DFT results

DFT-r2SCAN predicts that a random alloy of CuGa0.25B0.75Se2 [I-42d] has a mean nearest-neighbor Ga–Se bond distance of 2.39 Å and a mean nearest-neighbor B–Se bond distance of 2.10 Å.
DFT-r2SCAN predicts that the (10-11) surface plane of rhombohedral Ir<sub>2</sub>RhY<sub>4</sub> [R-3m] (outermost layer Y, subsurface Ir, Y and Rh) has an outward relaxation of surface Y atoms relative to the slab center of -0.05 Å.
DFT-r2SCAN predicts that the (0001) surface of MnCo3 [P-6m2] (ending in Co over Mn) has a workfunction of 5.15 eV.
r2SCAN+rVV10 with HSE06 band edges gives a tin atom occupying an indium lattice site in monoclinic In<sub>3</sub>BiTe<sub>6</sub> [P2<sub>1</sub>/m] (crystallographic site 2e at (0.46, 0.25, 0.66), synthesis conditions most favoring the defect) (remark: further charges may be stable) a formation energy with the Fermi level at midgap of -0.01 eV.
DFT-HSE06 predicts that a copper vacancy in tetragonal MgCu<sub>2</sub>O<sub>4</sub> [I4<sub>1</sub>/a] has a trap level E<sub>t</sub> − E<sub>v</sub> (+2/+1) of 1.03 eV, a trap depth E<sub>c</sub> − E<sub>t</sub> (+2/+1) of 1.09 eV, a trap level E<sub>t</sub> − E<sub>v</sub> (+1/0) of 1.32 eV and a trap depth E<sub>c</sub> − E<sub>t</sub> (+1/0) of 0.80 eV.
DFT-HSE06 gives monoclinic VMn<sub>2</sub>I<sub>6</sub> [C2/m] a calculated single-layer band gap of 3.07 eV.
DFT-r2SCAN gives the (001) surface plane of tetragonal InAgBaGe<sub>2</sub> [I-4m2] (outermost layer half a layer of Ba, subsurface Ge) a mean tensile surface stress (τ<sub>11</sub> + τ<sub>22</sub>)/2 of 2.1 N/m.
r2SCAN with HSE06 band edges gives an oxygen vacancy in monoclinic Zn<sub>2</sub>MoO<sub>7</sub>Te [P2<sub>1</sub>] (Wyck. 2a, frac. coords. 0.25 0.99 0.05, most defect-favoring growth limit) a formation energy with the Fermi level at midgap of 0.95 eV.
DFT-r2SCAN gives the (11-2) surface plane of monoclinic Cr<sub>2</sub>GaNaO<sub>8</sub> [C2/m] (outermost layer O, subsurface O) a surface energy per unit area of 0.34 J/m^2.
DD-RSH-CAM predicts that interstitial N in c-Zr3N4 [I-43d] has a trap level E<sub>t</sub> − E<sub>v</sub> (+1/-1) of 0.58 eV and a trap depth E<sub>c</sub> − E<sub>t</sub> (+1/-1) of 0.86 eV.
DFT-r2SCAN gives the (10-10) surface of 6H-BaRuO3 [P63/mmc] (ending in half a plane of Ba2Ru2 over O) an outward relaxation of surface Ba atoms relative to the slab center of -0.11 Å and an outward relaxation of surface Ru atoms relative to the slab center of -0.50 Å.
r2SCAN with HSE06 band edges gives a palladium vacancy in tetragonal Pd<sub>2</sub>La<sub>2</sub>O<sub>5</sub> [P4<sub>2</sub>/m] (optimal growth conditions for forming the defect) (remark: further charges may be stable) a formation energy at the VBM for charge state -1 of 3.36 eV and a formation energy at the VBM for charge state -2 of 4.13 eV.
r2SCAN+rVV10 predicts that the (100) surface plane of baylissite (K<sub>2</sub>Mg(CO<sub>3</sub>)<sub>2</sub>·4H<sub>2</sub>O) (outermost layer H, subsurface O) has a surface energy per unit area of 0.32 J/m^2.
r2SCAN+rVV10 with HSE06 band edges gives an aluminum atom occupying a magnesium lattice site in monoclinic Mg<sub>3</sub>TeSe<sub>2</sub> [Cc] (Wyck. 4a, frac. coords. 0.03 0.41 0.02, most defect-favoring growth limit) (remark: further charges may be stable) a formation energy at the VBM for charge state +1 of -1.75 eV and a formation energy at the VBM for charge state -1 of 4.34 eV.
r2SCAN with HSE06 band edges predicts that a sodium atom occupying a calcium lattice site in cubic dicalcium germanide [Fm-3m] (optimal growth conditions for forming the defect) (remark: further charges may be stable) has a formation energy at the VBM for charge state 0 of 0.89 eV and a formation energy at the VBM for charge state -1 of 1.26 eV.
DFT-r2SCAN gives the (110) surface plane of tetragonal Au<sub>4</sub>V [I4/m] (outermost layer Au, subsurface Au and V) a mean tensile surface stress (τ<sub>11</sub> + τ<sub>22</sub>)/2 of 1.8 N/m.